Crystal, Space group, Case, observed, Functional, Remark, Result
Ni8Cu, I4/mmm, "(110) surface, 15.6 Å film", -, r2SCAN, -, ⟨dNN⟩ 2.427 Å; film thickness measured between the outermost atomic centers 13.88 Å; shortest interatomic distance 2.403 Å
Ta-Nb-Rh compound TaNb2Rh3, P4/mmm, "substitutional vanadium on the Ta site, 1/4 substitution", -, r2SCAN, -, DOS within ~0.4 eV of EF 0.806 states/eV per atom
La6Bi2AsTe3, P-1, "substitutional Ge on the Bi site, 1/6 substitution", -, rev-vdW-DF2, -, DOS within ~0.4 eV of EF 0.385 states/eV per atom
FeSbSe, P2_1/c, "(010)-oriented surface, 9.0 Å thick", -, HSE06, -, electron affinity 4.47 eV
Au-Cu-In compound Au8CuIn2, Immm, "neutral Cu interstitial, relative to the pure elements, supercell of 33 atoms", -, mBEEF, doubtful: it includes the strain energy of another functional's geometry, energy of formation 0.23 eV
cobalt gallium germanide CoGaGe, P4/nmm, "(100)-oriented surface, 9.8 Å thick", -, LDA, -, work function 4.90 eV
sodium lithium ruthenium oxide Na2Li3RuO4, C2, -, -, r2SCAN, -, formation energy from the elements -1.67 eV per atom
Ca-Rh compound Ca2Rh, Fm-3m, "(111)-oriented surface, 7.9 Å thick", -, PBEsol, -, work function 2.62 eV
strontium calcium copper oxide SrCaCu2O4, I4/mmm, -, -, PET-OMAD-S (machine-learned potential), -, arithmetic mean of the Voigt and Reuss shear moduli 67.88 GPa; modulus of elasticity (Hill average) 172.9 GPa; formation energy referenced to the P4/mmm phases of SrCuO2 and CaCuO2 15.69 meV per atom; Poisson's ratio νH in the Hill approximation 0.274; longitudinal acoustic velocity (polycrystalline average) 6.353 km/s; transverse wave speed cT in a polycrystalline solid 3.545 km/s
SrRu2GeAs, I4mm, "substitutional Cu on the Ru site, 1/10 substitution", -, SG4, -, DOS within ~0.4 eV of EF 0.439 states/eV per atom
barium vanadium tin fluoride BaVSnF6, P1, "neutral Sn interstitial, supercell size: 27 atoms", -, DSH, doubtful, calculated maximum bandgap in the neighbourhood of the Fermi energy 2.330 eV
tricalcium uranate, R-3, "substitutional Cu on the Ca site, 1/12 substitution", -, HSE06, doubtful, calculated maximum bandgap in the neighbourhood of the Fermi energy 3.472 eV
nickel zinc silicide Ni8ZnSi2, Immm, -, -, PBEsol, -, cell volume per atom 10.9 Å3/atom
potassium actinium lanthanum sulfide K2AcLaS4, P2/m, "substitutional Zr on the La site, 1/4 substitution", -, PBEsol, "doubtful: the moment doesn't fit the electron count, so bands are partly filled on this k-mesh", cell spin magnetic moment 0.500 Bohr magnetons; max. atomic spin moment ms 0.164 Bohr magnetons
half-Heusler TiPtGe, F-43m, "substitutional vanadium on the Ge site, doped with 12.5% vanadium", -, HSE06, -, calculated maximum bandgap in the neighbourhood of the Fermi energy 1.227 eV; calculated energy separation between the highest filled and lowest empty states 0.000 eV; cell spin magnetic moment 1.007 Bohr magnetons; max. atomic spin moment ms 1.839 Bohr magnetons
barium strontium yttrium oxide BaSrY2O5, Cm, -, -, PBEsol, -, electron effective mass 0.72 mₑ
Zr-V-W compound Zr2V3W, R-3m, "neutral antisite vanadium on the W sublattice, supercell size: 24 atoms", -, HISS, -, DOS within ~0.4 eV of EF 1.237 states/eV per atom
platinum germanide Pt2Ge, P31m, -, -, BEEF-vdW, -, DOS within ~0.4 eV of EF 0.236 states/eV per atom
Pd-Au-In compound PdAu3In2, C2/m, "substitutional Cd on the Au site (next to 8 Au, 3 In and 1 Pd), 1/18 substitution", -, HSE06, -, DOS within ~0.4 eV of EF 0.260 states/eV per atom
Hf-Fe-Co compound Hf6Fe5Co, Immm, -, -, PBEsol, -, minimum optical phonon frequency ω_min at the Γ point (imaginary modes negative) 82.19 cm⁻¹
Y-Au compound YAu2, I4/mmm, "(001)-oriented surface, 17.9 Å thick", -, PET-MAD-S 1.6 (machine-learned potential), -, surface energy 1.24 J/m^2
Fe-Co-Ga compound FeCo2Ga4, I4/mmm, "neutral Co vacancy, supercell size: 28 atoms", -, r2SCAN, doubtful, mean radial shift ⟨Δr⟩ of the defect's first neighbours (negative if inward) -0.019 Å; maximum host-atom displacement 0.041 Å
Be3HgTe2S2, Cmm2, -, -, DD-r2SCANH, -, calculated E_gap 1.71 eV
W-Cr-Ga compound WCr4Ga, F-43m, "substitutional Sb on the Cr site, 1/16 substitution", -, PBEsol, -, DOS within ~0.4 eV of EF 0.700 states/eV per atom
MgZn5S4Se2, Cm, "substitutional Ga on the Zn site (site 4 of 5), 1/10 substitution", -, r2SCAN, -, substitution energy E_sub 1.76 eV
RhTe6I3, R-3c, "Ru substituting for Rh, 1 in 4", -, HSE06, -, calculated maximum bandgap in the neighbourhood of the Fermi energy 1.328 eV; calculated energy separation between the highest filled and lowest empty states 0.000 eV
Zr3CAs, Cmcm, "Si substituting for As, 1 in 6", -, HISS, -, DOS within ~0.4 eV of EF 0.335 states/eV per atom
cadmium zinc sulfide CdZn3S4, Pmn2_1, -, -, r2SCAN, -, cell volume per atom 20.9 Å3/atom
IrCo2Cu2Al5, C2/m, -, -, r2SCAN, -, cell volume per atom 13.4 Å3/atom
AgGaOS, P2_1/c, "(001)-oriented surface, 11.6 Å thick", -, HISS, -, IP 7.19 eV
LiNbO3-type zinc metatitanate, R3c, -, ZnTiO3 (R-3): band gap = 3.1 eV, DD-r2SCANH, -, calculated maximum bandgap in the neighbourhood of the Fermi energy 5.050 eV; calculated energy separation between the highest filled and lowest empty states 5.050 eV
Ti-Bi compound TiBi4, C2/c, "substitutional Zr on the Ti site, 1/6 substitution", -, PET-OMat-S (machine-learned potential), -, substitution energy E_sub -0.05 eV